amorphous In-Ga-Zn oxide (In:Ga:Zn = 4:1:1), In atom (bonded to 5 O; to 6 O without the defect; 2.31 Å from the defect) at an O vacancy (charge 0; the missing O was bonded to 3 In and 2 Zn; nearest metals In at 1.5 Å, In at 2.3 Å, In at 2.4 Å, Zn at 2.4 Å and Zn at 2.5 Å)
functional: HSE06 on r2SCAN geometries
remark: such values missed their lab check, which had only other elements; a learned potential made the glass; the sign means little, as η is near 1
¹¹⁵In quadrupolar coupling constant C_Q: -163 MHz

gaseous TiCl(OMe)2, name: chlorodimethoxotitanium
functional: binary-encounter-Bethe (BEB) theory on G0W0 levels//ωB97X-D3(BJ)
remark: not checked against measurements
maximum total electron-impact ionization cross section: 16.9 Å²
electron energy E_max at peak ionization cross section: 79 eV

clean Ge(100)-p(2×2) with buckled dimers, surface Ge atom (bonded to 3 Ge, and to S of the adsorbate; 0.5 Å below the adsorbate-free surface's top heavy atom) beside the adsorbed product of the step H2S → SH* + H* (H2S dissociates at a bond to H), surface concentration Γ = 0.78 nm⁻²
functional: HSE06 ΔSCF on r2SCAN+rVV10 geometries
remark: its lab check passed, but had no case like this; a 3p hole stands in for the 3d one; the product may have lower forms
BE(Ge 3d5/2) relative to E_vac of the surface prior to adsorption (single-line experimental calibration): 34.06 eV
Ge 3d5/2 BE shift from the substrate signal: 0.24 eV

monoclinic hafnium oxide in P21/c, Nb–La complex (Nb_Hf–La_Hf), most stable configuration of each charge state
functional: DD-r2SCAN
remark: not checked against measurements
lowest principal elastic dipole moment at charge 0 (positive sign: defect expands the lattice): 8.8 eV
P_2 (q = 0), elastic dipole tensor eigenvalue with P_1 ≤ P_2 ≤ P_3 (positive for expansion): 14.5 eV
largest eigenvalue of the defect force-dipole tensor at charge 0 (positive when the defect expands the lattice): 20.6 eV

wurtzite AlN in P63mc, Co on Al's site, charge -1, spin 3/2, about C3v symmetry, nucleus: Co with 4 N at 2.02 to 2.03 Å, part of the defect and with the most spin
functional: DFT-HSE06
remark: not checked against measurements
C_Q(⁵⁹Co): -6.22 MHz
quadrupolar asymmetry parameter η_Q: 0.00

trigonal Pt2Al3 in P-3m1, vacancy–O complex (Vac_Al–O_i), empty 1a site of the Al sublattice
functional: DFT-r2SCAN
remark: not checked against measurements; a lower pair with a displaced host atom isn't counted; only metastable, as the same atoms are lower as a pair
formation energy above that of the most favorable O site, at the Pt-rich extreme where the formation energy of a native defect falls to zero: 1.07 eV
formation energy above that of the most favorable O site, at the Al-rich extreme where the formation energy of a native defect falls to zero: 4.78 eV
defect formation energy relative to the lowest-energy O site, with chemical potentials halfway between their extremes: 2.62 eV

aqueous cleavage of the Ge-Ge bond of GeH2-Ge on an edge of a ten-atom cage cut from germanium and capped with H, as on a (100) face (a cluster model of germanium) by HF, reactants plus 3 explicit H2O, etchant conc. 1 M, direct non-adduct route
functional: B3LYP-D4/C-PCM
remark: this method missed its lab check; ωB97M-V's barriers for Ge and SiGe are far above those from measured etch rates
G(top) − G(bottom) at 25 °C for the two points that set the ωB97M-V barrier: 173.1 kJ/mol

H2 adsorbed on bare GaAs(110), coverage 0.74 per nm², intact
functional: r2SCAN+rVV10
slab deformation energy: 0.00 eV
distortion energy of the adsorbate, E_dist,ads: 0.00 eV
interaction energy between the deformed adsorbate and the deformed surface: -0.08 eV
nonlocal vdW term of the adsorption energy: -0.04 eV
zero-point vibrational energy difference upon adsorption: 0.05 eV
highest harmonic ν̃ of the adsorbate: 4326 1/cm